DFT results

Compound & Symmetry & Theory & Remark & Result \\
\hline
Pb$_{2}$CdSSe$_{2}$ & Cmc2$_{1}$, #36 & LDA & doubtful & orientationally averaged effective hole mass (harmonic average) 0.336 mₑ \\
AlIn$_{5}$As$_{6}$ & P-4m2, #115 & r²SCAN & - & orientationally averaged effective hole mass (harmonic average) 0.077 mₑ \\
ZnCd$_{4}$MgTe$_{6}$ & P3m1, #156 & GGA-PBEsol & - & orientationally averaged effective hole mass (harmonic average) 0.209 mₑ; modulus of rigidity (Hill average) 14.05 GPa; polycrystalline Young's modulus (Hill) 37.84 GPa; second-order elastic constant C$_{11}$ 60.24 GPa; second-order elastic constant C$_{12}$ 33.10 GPa \\
HgIn2Te2Se2 & P2 & HSE12 & - & orientationally averaged effective hole mass (harmonic average) 0.271 mₑ; modulus of rigidity (Hill average) 16.26 GPa; polycrystalline Young's modulus (Hill) 41.51 GPa; highest Γ-point phonon frequency of the simulation cell 207.4 cm-1; mixing energy relative to HgIn$_{2}$Se$_{4}$ and HgIn$_{2}$Te$_{4}$ in the P-42m structure 6.622 meV per atom; polycrystalline Poisson's ratio ν (Hill average) 0.276 \\
ZrRhP & F-43m & BLYP & - & orientationally averaged effective hole mass (harmonic average) 0.362 mₑ; modulus of rigidity (Hill average) 51.82 GPa; polycrystalline Young's modulus (Hill) 138.8 GPa; second-order elastic constant C$_{11}$ 191.9 GPa; second-order elastic constant C$_{12}$ 120.0 GPa \\
Cd$_{2}$SbAsS$_{4}$Br$_{2}$ & Cm, #8 & GGA-PBEsol & - & orientationally averaged effective hole mass (harmonic average) 0.974 mₑ; highest Γ-point phonon frequency of the simulation cell 354.5 cm-1 \\
LiRbO$_{2}$ & P6$_{3}$/mmc, #194 & LDA & - & orientationally averaged effective hole mass (harmonic average) 1.472 mₑ \\
Cd$_{2}$SrH$_{6}$ & P-31m, #162 & GGA-PBEsol & - & orientationally averaged effective hole mass (harmonic average) 0.420 mₑ; modulus of rigidity (Hill average) 9.36 GPa; polycrystalline Young's modulus (Hill) 25.98 GPa; second-order elastic constant C$_{11}$ 66.58 GPa; second-order elastic constant C$_{12}$ 39.86 GPa; second-order elastic constant C$_{13}$ 25.39 GPa \\
SrZn2O3 & Immm & MS1 & - & orientationally averaged effective hole mass (harmonic average) 1.042 mₑ \\
Zn$_{3}$PbS$_{4}$ & P-43m, #215 & PBEsol+D3(BJ) & - & orientationally averaged effective hole mass (harmonic average) 0.785 mₑ \\
Zr$_{2}$PbCaO$_{6}$ & Imm2, #44 & r2SCAN+rVV10 & - & orientationally averaged effective hole mass (harmonic average) 1.797 mₑ \\
SnPb$_{2}$SrTe$_{4}$ & P2/m, #10 & optPBE-vdW & doubtful & orientationally averaged effective hole mass (harmonic average) 0.121 mₑ \\
AgKTe & P6$_{3}$/mmc, #194 & GGA-PBEsol & - & orientationally averaged effective hole mass (harmonic average) 0.113 mₑ; modulus of rigidity (Hill average) 15.92 GPa; polycrystalline Young's modulus (Hill) 39.96 GPa; second-order elastic constant C$_{11}$ 80.43 GPa; second-order elastic constant C$_{12}$ 36.74 GPa \\
AgK$_{4}$Cl$_{5}$ & R-3m, #166 & PBEsol+D3 & - & orientationally averaged effective hole mass (harmonic average) 2.054 mₑ \\
WGa$_{2}$Ba$_{3}$O$_{9}$ & P-3m1, #164 & r2SCAN+D3(BJ) & doubtful & orientationally averaged effective hole mass (harmonic average) 1.282 mₑ \\
AgLuFr$_{2}$I$_{3}$Br$_{3}$ & Fmm2, #42 & r²SCAN & - & orientationally averaged effective hole mass (harmonic average) 0.601 mₑ; highest Γ-point phonon frequency of the simulation cell 164.1 cm-1 \\